Computed values

When the lithium lanthanum yttrium telluride Li2LaYTe4 (space group P2/m, no. 10) is calculated with mBJ (remark: doubtful), the CBM effective mass is 0.56 mₑ.
We ran r2SCAN-L on the barium magnesium nitride BaMgN12 (space group F222, no. 22) and found that its CBM effective mass is 0.84 mₑ.
We ran PBEsol on the sodium silver titanium sulfide NaAg3TiS4 (space group P-43m, no. 215) and found that its CBM effective mass is 0.63 mₑ.
We ran HISS on Rb2MgGeTe4 (space group I-42m) and found that its CBM effective mass is 0.40 mₑ.
When AlB4N5 (space group Imm2, no. 44) is calculated with PBEsol (remark: doubtful), the CBM effective mass is 0.40 mₑ.
When BeHgGeTe4 (space group I-4, no. 82) is calculated with v2-sregTM, the CBM effective mass is 0.26 mₑ.
We ran TASK on the magnesium tantalum oxide Mg3Ta2O8 (space group R-3m, no. 166) and found that its CBM effective mass is 2.26 mₑ.
When InAl2NP2 (space group I-4m2) is calculated with r2SCAN, the CBM effective mass is 0.13 mₑ.